detailed balance with unit sticking on optB88-vdW//rev-vdW-DF2 predicts that CoI2 adsorbed on Co/Si-terminated CoSi2(110) (remark: the same calculation in rev-vdW-DF2 missed its lab check on binding energies) has a log10 of the desorption rate constant in s⁻¹ (200 °C) of -22.5, a log10 of the desorption rate constant in s⁻¹ (300 °C) of -15.6 and a log10 of the desorption rate constant in s⁻¹ (400 °C) of -10.7.
detailed balance with unit sticking on optB88-vdW//rev-vdW-DF2 predicts that CH2NCCH adsorbed on Al/Cu-terminated θ-CuAl2(101) (remark: the same calculation in rev-vdW-DF2 missed its lab check on binding energies) has a log10 of the desorption rate constant in s⁻¹ (200 °C) of -8.6, a log10 of the desorption rate constant in s⁻¹ (300 °C) of -3.8 and a log10 of the desorption rate constant in s⁻¹ (400 °C) of -0.5.
detailed balance with unit sticking on rev-vdW-DF2 gives Al(CH3)3 on Pt(111) (remark: this method missed its lab check on binding energies; a bond is so stretched that an adsorbate may be little more than its pieces) a log10 of the desorption rate constant in s⁻¹ (200 °C) of -9.2, a log10 of the desorption rate constant in s⁻¹ (300 °C) of -4.4 and a log10 of the desorption rate constant in s⁻¹ (400 °C) of -1.0.
detailed balance with unit sticking on r2SCAN+rVV10//rev-vdW-DF2 predicts that CH3CH2CH2N(CH3)CH3/Ni2Al3(10-11) (Al-terminated) (remark: the same calculation in rev-vdW-DF2 missed its lab check on binding energies) has a log10 of the desorption rate constant in s⁻¹ (200 °C) of 5.5, a log10 of the desorption rate constant in s⁻¹ (300 °C) of 7.5 and a log10 of the desorption rate constant in s⁻¹ (400 °C) of 9.0.
detailed balance with unit sticking on rev-vdW-DF2 predicts that Al(MeCp)Cl2 adsorbed on Al-terminated D023-ZrAl3(110) (remark: this method missed its lab check on binding energies) has a log10 of the desorption rate constant in s⁻¹ (200 °C) of -7.1, a log10 of the desorption rate constant in s⁻¹ (300 °C) of -2.8 and a log10 of the desorption rate constant in s⁻¹ (400 °C) of 0.2.
detailed balance with unit sticking on optB88-vdW//rev-vdW-DF2 gives Al(N(CH3)2)2(hfac) adsorbed on Al/Cu-terminated η2-CuAl(001) (axes b < c < a) (hfac: hexafluoroacetylacetonate) (remark: the same calculation in rev-vdW-DF2 missed its lab check on binding energies) a log10 of the desorption rate constant in s⁻¹ (200 °C) of -21.8, a log10 of the desorption rate constant in s⁻¹ (300 °C) of -14.2 and a log10 of the desorption rate constant in s⁻¹ (400 °C) of -9.0.